Computed values

formula	symmetry	system	method	hole mass (harmonic mean over directions) [m_e]
rock-salt BaO	Fm-3m	at 1 GPa	PBE+SOC	1.000